HSE06 predicts that the (001) surface of TaAlB in Cmcm (4.6 Å film) has a work function of 4.15 eV.